Calculated properties

Nb7Rh6 [R-3m], (0001) surface by r²SCAN => specific surface energy 2.4 J m-2
GaNb₃O₉ [Pmc2₁, #26] by r2SCANh => formation energy per atom -2.7 eV per atom